Computed values

According to r²SCAN+rVV10 on rescaled rev-vdW-DF2 geometries, Pd in place of one Ru atom 0.7 Å below the Ru(10-10) surface (remark: the same calculation in rev-vdW-DF2 missed its lab check on pure metals) has an E_f(Pd_Ru) with respect to solid Pd and Ru of 0.09 eV and a ΔE_seg (this site minus the equivalent site at 4.6 Å depth) of -0.40 eV.
At the RPBE on rescaled r²SCAN geometries level, S in an interstitial position in Mo2C (Pbcn) (S pushes one C aside and takes its lattice position, H2S/H2 atmosphere at 1 bar of each gas, barring compound formation) (remark: not checked against measurements; the lowest interstitial has a host atom off its site, which may take a high barrier to reach; in the undisturbed crystal it would dissolve less, bind to vacancies more strongly and perhaps move faster) shows a log10 of the equilibrium concentration of dissolved S in atoms per host atom at 100 °C of -48.7, a log10 of the equilibrium concentration of dissolved S in atoms per host atom at 400 °C of -28.2 and a log10 of the equilibrium concentration of dissolved S in atoms per host atom at 800 °C of -18.6.
At the r²SCAN+rVV10//rev-vdW-DF2 level, solid Fe(C13H9)(C5H5) (C13H9 has SMILES c1ccc2c(c1)cc1cccc[c-]12) (molecular crystal, space group Cmc21, 2 formula units per primitive cell) (remark: the same calculation in rev-vdW-DF2 missed its lab check on differences between like compounds; melting and decomposition are ignored; a very soft mode may overstate the entropy and pressure) shows a common logarithm of the equilibrium vapor pressure in Pa at 25 °C of -3.2, a common logarithm of the equilibrium vapor pressure in Pa at 75 °C of -0.4, a common logarithm of the equilibrium vapor pressure in Pa at 125 °C of 1.6, a common logarithm of the equilibrium vapor pressure in Pa at 175 °C of 3.2 and a T_sub(P_vap = 1 Torr) of 413 K.
At the DD-PBE0 on HSE06 geometries level, F on O's site next to F on O's site in rutile TiO2 (P42/mnm) (charge 0, spin 1, about C2 symmetry, nucleus: O with 3 Ti at 1.87 to 2.02 Å, 2.02 Å from the atom with the most spin, mean of 2 alike) (remark: the sign means little, as η is near 1) shows a CQ(¹⁷O) of 1.17 MHz.
According to binary-encounter-Bethe (BEB) theory on G0W0 levels//ωB97X-D3(BJ), gaseous RhCp(C2Me2)(CO) (name: (2-butyne)(carbonyl)(cyclopentadienyl)rhodium) (remark: not checked against measurements) has a Maxwellian electron-impact ionization rate coefficient at Te = 2 eV of 1.8e-15 m³/s, a Maxwellian electron-impact ionization rate coefficient at Te = 3 eV of 1.1e-14 m³/s, a Maxwellian electron-impact ionization rate coefficient at Te = 5 eV of 5.5e-14 m³/s and a Maxwellian electron-impact ionization rate coefficient at Te = 10 eV of 2.5e-13 m³/s.
According to r²SCAN+rVV10//rev-vdW-DF2, RhCl(PF3)2* dissociation into RhCl(PF3)* and PF3* on Rh(211) with 7.9 preadsorbed NH per nm² (surface cell area 1.78 nm²) (remark: the same calculation in rev-vdW-DF2 missed its lab check on clean surfaces' barriers; the saddle has no imaginary mode on a rigid slab; the slab's lower magnetic state isn't used; the top lies below the separated reactants or products) has a saddle-point energy with respect to the gaseous reactant of -3.02 eV.
According to rev-vdW-DF2, subsurface sulfur occupying an interstitial position in Nb(110) (S areal density 1.6 nm⁻², energetically preferred site in the top 2.15 Å of the solid) (remark: a host atom moved far off its site) has a maximal displacement magnitude among host atoms of 1.32 angstrom and a host-lattice strain energy of 2.41 eV.
At the r2SCAN level, an O atom (bonded to 3 Ga at 1.88 to 1.96 Å) in glassy Ga2O3 (melt-quench model no. 7, without defects) (remark: such values missed their lab check; a learned potential made the glass) shows a ¹⁷O quadrupole coupling constant (C_Q) of 4.43 MHz and an EFG tensor asymmetry of 0.86.
At the ωB97X-D3(BJ) level, the reactant complex (RC) for the ligand-exchange reaction Ta(CH3)2Br3 + Al(CH3)3 → Ta(CH3)3Br2 + Al(CH3)2Br in the gas phase (S = 0) shows a relative entropy at 298 K and 1 bar (vs. separated reactants) of -165.0 J/(mol K) and an overall charge on the first reactant's atoms by Hirshfeld (stockholder) partitioning of 0.24 e.
At the r²SCAN ΔSCF level, a S-for-O substitution in monoclinic HfO2 (P21/c) (charge +4, on the O site with 3 Hf at 2.04 to 2.14 Å, atom: O with 1 S at 1.63 Å and 3 Hf at 2.21 to 2.40 Å, 1.6 Å from the defect) (remark: such values missed their lab check; metastable, as the same atoms form a lower defect) shows an O 1s core-level shift relative to the same site in the perfect crystal of 3.32 eV, an O 1s BE shift referenced to the mean over O sites in the pristine host of 3.07 eV, an initial-state O 1s binding-energy shift with respect to the corresponding site in the pristine crystal of 3.24 eV and a final-state contribution to the O 1s core-level shift relative to the same site in the perfect crystal of 0.08 eV.
According to r2SCAN, Cl-doped wurtzite CdSe (P6₃mc) with 6.25% of the Se sites replaced by Cl (1.1×10²¹ cm⁻³) (non-SOC calculation, ordered array of charge-neutral dopants, undoped r2SCAN+rVV10 cell parameters) (remark: the same calculation in HSE06 missed its lab check) has a rigid-band optical mass m*_opt along c of the undoped crystal at matched electron density of 0.449 m_e and an optical effective mass normal to c of the undoped host at the same electron density in the rigid-band approximation of 0.481 m_e.
According to r2SCAN, BaF2 (Fm-3m) (CaF2 prototype, tensile axis ∥ [100], all other σij = 0) (remark: past the first instability in r2SCAN) has a lowest phonon frequency at 17.5% tensile strain (small-supercell wavevectors, translational modes excluded, negative if imaginary) of -0.64 THz, a lowest phonon frequency at 27.5% tensile strain (small-supercell wavevectors, translational modes excluded, negative if imaginary) of -4.46 THz and a lowest phonon frequency at 42.5% tensile strain (small-supercell wavevectors, translational modes excluded, negative if imaginary) of -6.74 THz.
According to r²SCAN-D4//ωB97X-D3(BJ), the gas-phase formation of TiCl3I and SiH2ICH3 from Ti(CH3)Cl3 and SiH2I2 via ligand exchange (remark: not checked against measurements) has an enthalpy of reaction at 298 K of -83.3 kJ/mol.
At the r2SCAN level, Sc on Ga's site next to a vacancy of N in wurtzite GaN (P63mc) (charge +1) (remark: such values missed their lab check, which had only other elements) shows an average change in gallium 2p binding energy from its perfect-crystal value for 3 atoms 2.4 Å from the defect center (initial-state approximation) of 0.98 eV and an average change in gallium 2p binding energy from its perfect-crystal value for 2 atoms 3.4 Å from the defect center (initial-state approximation) of 0.38 eV.
According to HSE06 on r²SCAN+rVV10 geometries, a (101) superlattice of rutile TiO2 and GeO2 (3 and 1 cation planes in turn, stress-free) (remark: not checked against measurements) has an energy with respect to 0.75 rutile TiO2 + 0.25 rutile GeO2 of 55.9 meV per formula unit.
At the rev-vdW-DF2 level, Al(CH3)ClI on the Al/Cu-terminated η2-CuAl(001) surface, with a the longest and b the shortest cell axis shows a r(Al–Cl) within the adsorbate of 2.36 angstrom and a r(Al–I) within the adsorbate of 2.76 angstrom.